ZrS2 (space group P42/nmc) / PET-MAD-S 1.6 (machine-learned potential) / energy relative to the Fm-3m phase: -67.59 meV/atom